tetragonal HfTaRu2 (space group P4/mmm) / DFT (r2SCAN) / hafnium 5d occupation number per atom: 2.9 / band center ε_5d − EF of occupied Hf states: -3.52 eV / tantalum 5d occupation number per atom: 3.7 / band center ε_5d − EF of occupied Ta states: -3.75 eV / ruthenium 4d occupation number per atom: 7.3 / band center ε_4d − EF of occupied Ru states: -3.54 eV
C22H24O6S2 (space group P-1) / r2SCAN+rVV10 / sulfur 3p occupation number per atom: 4.0 / centre of gravity of the occupied S 3p states with respect to the top of the valence band: -2.24 eV
orthorhombic CaPt5Si2 (space group Immm) / DFT (r2SCAN) / density of states at the Fermi energy: 0.31 per eV per atom
monoclinic K3CdF6 (space group P21/c) / DFT (r2SCAN) / volume magnetization μ0M: 0.065 T / spin polarization at the Fermi level: -100 %